We ran r2SCAN on AgBaF6 [C2/m] and found that its magnetic moment is 0.00 μB per atom. We ran r2SCAN on LaIrIn2 [#63] and found that its shear modulus is 27 GPa and its Young's modulus is 74 GPa. When Rb3Sc2CrO6 [#12] (compare: mixture) is calculated with PBEsol, the volume in PBEsol is 13.75 Å³ per atom, the formation energy in PBEsol is -2.384 eV per atom and the largest moment on an atom in PBEsol is 2.40 μB. When CdAl3P3Se [#156] is calculated with HSE06, the theoretical band gap is 2.59 eV. When In(OH)F2 [#9] is calculated with r²SCAN+rVV10, the density is 5.09 g/cm³, the energy above competing phases is -13 meV/atom and the cohesive energy is 4.11 eV/atom. When Ca2ScCSb [#123] is calculated with r²SCAN+rVV10, the volume is 22.1 Å³ per atom. When γ-ferric oxyhydroxide [#36] is calculated with r²SCAN+U+rVV10, the theoretical least direct gap is 2.55 eV. We ran r2SCAN on Hf3Co4Cu2Al3 [#164] and found that its density is 9.63 g/cm³, its cohesive energy is 5.19 eV/atom and its states at Fermi level is 0.37 per eV per atom. We ran r2SCAN on SrSb [#166] and found that its magnetic moment is 0.00 μB per atom. When ScOsGe [P-62m] is calculated with r2SCAN, the volume is 16.1 Å³ per atom. We ran r2SCAN on CrZnSbTe [#160] and found that its density is 6.11 g/cm³, its energy above competing phases is 132 meV/atom, its cohesive energy is 2.67 eV/atom and its states at Fermi level is 0.26 per eV per atom. When thorium sesquisulfide [#62] is calculated with r2SCAN (remark: the magnetic order is undecided), the largest atomic moment is 0.06 μB, the magnetisation is 0.03 T, the size of the spin polarisation at Fermi level is 22 % and the lead of parallel spins over the best other order is 2 meV per magnetic atom. When Sc2TiO5 [#63] is calculated with HSE06, the theoretical least direct gap is 5.01 eV. When LiPbBr3 [#62] (gap: HSE06, wavelength: 589, thickness: 500) is calculated with PBE with spin-orbit coupling, by independent particles and with the shift to HSE06's gap, the electronic permittivity by independent particles with spin-orbit coupling is 5.30. When CsPb2InO6 [#12] is calculated with HSE06, the theoretical least direct gap is 2.95 eV. When Hg2O [Pccn] is calculated with r²SCAN+rVV10, the density is 11.51 g/cm³, the energy above competing phases is 46 meV/atom and the cohesive energy is 1.70 eV/atom. We ran r²SCAN+D4 on phosphane [#198] and found that its volume is 13.8 Å³ per atom. When BaHoFe2O5 [P4/mmm] is calculated with PBE, the formation energy is -2.20 eV per atom. When LiRh [P-6m2] is calculated with r2SCAN, the magnetic moment is 0.00 μB per atom. Measurements on VO2 (P21/c) find a density of 4.65 g/cm³ (specific gravity). We ran r²SCAN+U+rVV10 on vanadium dioxide(M1) and found that its density is 4.68 g/cm³ and its energy above competing phases is -19 meV/atom. When MnSbF8 [#2] is calculated with r²SCAN+U+rVV10 (remark: the magnetic order is undecided), the largest atomic moment is 3.15 μB, the magnetisation is 0.36 T and the lead of parallel spins over the best other order is 0.0 meV per magnetic atom. When GeTa4Te4 [#72] is calculated with PBE, the magnetic moment is 0.00 μB per atom. We ran r2SCAN on RbAu3Se2 [P-3m1] and found that its density is 7.78 g/cm³, its energy above competing phases is -23 meV/atom and its cohesive energy is 3.18 eV/atom. When spinel CdIn2O4 [Fd-3m] is calculated with r²SCAN+rVV10, the shear modulus is 46 GPa and the Young's modulus is 126 GPa. When bismuth selenochloride [#62] is calculated with r²SCAN+D3, the formation energy is -0.81 eV per atom. When CaLa2Se4 [#122] is calculated with r²SCAN+rVV10, the shear modulus is 33 GPa and the Young's modulus is 85 GPa. When Eu2O2Br [I4/mmm] is calculated with PBE, the volume is 21.8 Å³ per atom. We ran r2SCAN on AlRhSe3 [#33] and found that its shear modulus is 61 GPa and its Young's modulus is 152 GPa. When ordered Mg0.5Zn0.5S [#186] is calculated with r2SCAN, the density is 3.31 g/cm³, the energy above competing phases is 99 meV/atom and the cohesive energy is 3.50 eV/atom. We ran derived from the RPA on formation and cohesion (on PBEsol's orbitals) on Nb2N3 [#62] and found that its formation energy per N atom by the RPA is -1.58 eV. When MgSnF4 [C2] is calculated with r²SCAN+rVV10, the density is 4.42 g/cm³, the energy above competing phases is 42 meV/atom and the cohesive energy is 4.59 eV/atom. When Cd2TcO4 [#55] is calculated with r2SCAN, the magnetic moment is 0.00 μB per atom.